{"formula": "osmium (Os)", "sg": "P63/mmc", "case": "F bound to a monovacancy, F next to 3 Os", "xc": "r2SCAN", "F Bader charge [e]": -0.64, "F Bader volume [Å^3]": 8.3}
{"formula": "clean m-ZrO2(-111)", "case": "F atom (bonded to H, and to Zr of the surface; donating an H bond to O) of intact adsorbed HF, coverage 0.75 per nm²", "xc": "r2SCAN on r2SCAN+rVV10 geometries", "remark": "at best metastable, as a reacted form is lower", "ground-state Bader charge of F [e]": -0.81, "q_Bader(F) with the core hole (hole charge included) [e]": -0.02, "Bader electron gain ΔN of the adsorbate in response to core ionization (overestimates the transferred charge)": 0.21}
{"formula": "bixbyite yttria", "case": "substitutional fluorine on the oxygen site neighboring substitutional hafnium on the yttrium site, charge 0, on the Y site with 6 O at 2.25 to 2.33 Å, atom: F with 4 Y at 2.28 to 2.44 Å and 5 O at 2.56 to 2.66 Å, part of the defect", "xc": "r2SCAN", "ground-state Bader charge of F [e]": -0.86}
{"formula": "Si(100)-(2×1):F with F–Si–Si–F dimers", "case": "F atom (in CF2; bonded to C; one of 2 alike) of reacted CF2 (inserted into a surface Si-Si bond), coverage 0.85 per nm²", "xc": "r2SCAN on r2SCAN+rVV10 geometries", "remark": "other products may be lower", "ground-state Bader charge of F [e]": -0.65, "q_Bader(F) with the core hole (hole charge included) [e]": 0.05, "Bader electron gain ΔN of the adsorbate in response to core ionization (overestimates the transferred charge)": 0.35}
{"formula": "bare (111)-oriented copper surface", "case": "F atom (in F5Mo; bonded to Mo, and to Cu of the surface; F-Mo 2.04 Å, F-surface Cu 2.09 Å; one of 2 alike) of the adsorbed product of the step MoF6 → MoF5* + F*, coverage 1.14 per nm²", "xc": "r2SCAN on r2SCAN+rVV10 geometries", "remark": "may be in another magnetic state; the product may have lower forms", "ground-state Bader charge of F [e]": -0.68, "q_Bader(F) with the core hole (hole charge included) [e]": -0.04, "Bader electron gain ΔN of the adsorbate in response to core ionization (overestimates the transferred charge)": 0.72}
{"formula": "bare MgO(100)", "case": "F atom (bonded to Mo, and to Mg of the surface; one of 4 alike) of intact adsorbed MoF6, coverage 0.71 per nm²", "xc": "r2SCAN on r2SCAN+rVV10 geometries", "remark": "a bond of the surface opens; less sure, as electrons probably drifted into a level that the hole pulls down", "q_Bader(F) with the core hole (hole charge included) [e]": 0.00, "Bader electron gain ΔN of the adsorbate in response to core ionization (overestimates the transferred charge)": 0.34}
{"formula": "β-Si3N4(0001) with 6.0 F and 6.0 NH per nm²", "case": "F atom (bonded to Hf; one of 4 alike) of intact adsorbed HfF4, coverage 0.67 per nm²", "xc": "r2SCAN on r2SCAN+rVV10 geometries", "ground-state Bader charge of F [e]": -0.69, "q_Bader(F) with the core hole (hole charge included) [e]": 0.06, "Bader electron gain ΔN of the adsorbate in response to core ionization (overestimates the transferred charge)": 0.05, "spread of the F 1s initial-state shifts across like atoms (highest minus lowest) [eV]": 0.23}
{"formula": "clean NiSi(010) (Pnma setting, b the shortest axis)", "case": "F atom (bonded to Ta, and to Ni of the surface) of intact adsorbed TaF5, coverage 0.89 per nm²", "xc": "r2SCAN on r2SCAN+rVV10 geometries", "remark": "the thin slab distorts; the surface is metastable, as it has a lower form; partly dissociated, with a bond stretched by over 18%; at best metastable, as a reacted form is lower", "ground-state Bader charge of F [e]": -0.68, "q_Bader(F) with the core hole (hole charge included) [e]": -0.02, "Bader electron gain ΔN of the adsorbate in response to core ionization (overestimates the transferred charge)": 0.60}
{"formula": "molybdenum mononitride (MoN)", "sg": "Pnma", "case": "F at a vacancy trap on the N sublattice, F next to 6 Mo and 2 N", "xc": "r2SCAN", "F Bader charge [e]": -0.82, "F Bader volume [Å^3]": 8.8}
{"formula": "hydroxylated (0001) surface of hexagonal La2O3 with 10.0 OH groups per nm²", "case": "F atom (bonded to Mo, and to 2 La of the surface) of intact adsorbed MoF6, coverage 0.83 per nm²", "xc": "r2SCAN on r2SCAN+rVV10 geometries", "remark": "one of several forms of this termination; the surface is metastable, as it has a lower form; a bond of the surface opens", "ground-state Bader charge of F [e]": -0.72}
{"formula": "a-Al2O3 functionalized with OH at 7.2 groups/nm²", "case": "F atom (in a molecule with no bond to the surface; bonded to C; F-C 1.35 Å; one of 2 alike) of intact adsorbed hexafluorobutadiene, coverage 0.90 per nm²", "xc": "r2SCAN on r2SCAN+rVV10 geometries", "remark": "one small patch, and a learned potential made the glass; the surface is metastable, as it has a lower form", "ground-state Bader charge of F [e]": -0.64, "q_Bader(F) with the core hole (hole charge included) [e]": 0.07, "Bader electron gain ΔN of the adsorbate in response to core ionization (overestimates the transferred charge)": 0.06, "spread of the F 1s initial-state shifts across like atoms (highest minus lowest) [eV]": 0.47}
{"formula": "α-cristobalite SiO2(101) with 4.9 single silanols per nm²", "case": "F atom (in a molecule with no bond to the surface; bonded to I; F-I 1.83 Å) of intact adsorbed IF5, coverage 0.61 per nm²", "xc": "r2SCAN on r2SCAN+rVV10 geometries", "remark": "less sure, as electrons probably drifted into a level that the hole pulls down", "q_Bader(F) with the core hole (hole charge included) [e]": 0.07, "Bader electron gain ΔN of the adsorbate in response to core ionization (overestimates the transferred charge)": 0.14}